DFT results

We ran r²SCAN ΔSCF on r²SCAN+rVV10 geometries on a surface Zn atom (bonded to 3 F and O, and to Cl of the adsorbate; 1.4 Å below the adsorbate-free surface's top heavy atom) beside intact adsorbed HfCl4 on fluorinated wurtzite ZnO(10-10), with 11.9 F per nm² (coverage 0.75 per nm²) (remark: its lab check passed, but had no case like this; the surface is metastable, as it has a lower form; its calibration, in a metal, may not carry over; at best metastable, as a reacted form is lower; a bond of the surface opens) and found that its core-level Zn 2p3/2 binding energy (from the vacuum level of the adsorbate-free surface, calibrated to one measured line) is 1028.38 eV.